Simulation summary

Q: What does r²SCAN give for cubic CoIr7 (space group Fm-3m, No. 225)?
A: The real part of the dielectric function at 633 nm is -21 and the ε_2 at 633 nm is 36.

Task: estimate the r²SCAN result for tetragonal Nb3Mo2Au (space group P4/mmm, No. 123).
Answer: real part of the dielectric function at 633 nm -6.1 and ε_2 at 633 nm 34

Q: What does r²SCAN give for orthorhombic Nb4Al (space group Fmmm, No. 69)?
A: The real part of the dielectric function at 633 nm is -5.2 and the ε_2 at 633 nm is 26.

Q: What does r²SCAN give for monoclinic Mg2AgZnGa (space group P2_1/m, No. 11)?
A: The real part of the dielectric function at 633 nm is -16 and the ε_2 at 633 nm is 28.

Task: estimate the r²SCAN result for TiRuIrPt (space group Pmmm).
Answer: real part of the dielectric function at 633 nm 15 and ε_2 at 633 nm 45

Q: What does r²SCAN give for orthorhombic La3Pd5 (space group Cmcm, No. 63)?
A: The real part of the dielectric function at 633 nm is 4.3 and the ε_2 at 633 nm is 16.

Q: What does r²SCAN give for SrCaPt2 (space group P-6m2)?
A: The real part of the dielectric function at 633 nm is 0.30 and the ε_2 at 633 nm is 4.9.

Task: estimate the r²SCAN result for Y5ZrRh6 (space group Immm).
Answer: real part of the dielectric function at 633 nm -3.6 and ε_2 at 633 nm 10

Q: What does r²SCAN give for monoclinic LaNiGa (space group P2_1/c, No. 14)?
A: The real part of the dielectric function at 633 nm is 3.4 and the ε_2 at 633 nm is 21.

Q: What does r²SCAN give for YPt4In6 (space group I-42m)?
A: The real part of the dielectric function at 633 nm is 17 and the ε_2 at 633 nm is 18.

Q: What does r²SCAN give for antiperovskite Er3AlC?
A: The real part of the dielectric function at 633 nm is 12 and the ε_2 at 633 nm is 14.

Q: What does r²SCAN give for tetragonal Ti4AgGa5 (space group P4/mmm, No. 123)?
A: The real part of the dielectric function at 633 nm is 2.3 and the ε_2 at 633 nm is 19.